Calculated properties

When NiPS in Pbcn, no. 60 (temperature: 300) is calculated with r2SCAN+rVV10, the lattice thermal conductivity along the most conductive direction at 300 K (BTE, r2SCAN) is 29.81 W/(m·K), the isotopically pure average lattice thermal conductivity at 300 K (r2SCAN, BTE) is 19.34 W/(m·K), the four-phonon contribution to the total scattering rate of heat-carrying phonons at 300 K (BTE, r2SCAN) is 4.9 %, the phonon mean-free-path at a normalised accumulated thermal conductivity of 0.5 at 300 K (Peierls–Boltzmann equation, r²SCAN) is 76.0 nm, the lattice thermal conductivity along the a axis at 300 K from the Boltzmann transport equation with r2SCAN is 1.77 W/(m·K) and the phonon thermal conductivity along b at 300 K from r²SCAN Boltzmann transport calculations is 24.85 W/(m·K).